According to DD-r2SCAN, Fe hopping between interstitial positions in hafnon (HfSiO₄) (path: the lowest for long-range travel along one line, charge 0) (remark: the supercell may bias an open shell's anisotropy; not checked against measurements) has a lowest principal value of the saddle's elastic dipole less the ground state's orientation average (positive if it expands the crystal) of 1.1 eV, a middle principal value of the saddle's elastic dipole less the ground state's orientation average (positive if it expands the crystal) of 3.3 eV and a highest principal value of the saddle's elastic dipole less the ground state's orientation average (positive if it expands the crystal) of 4.3 eV.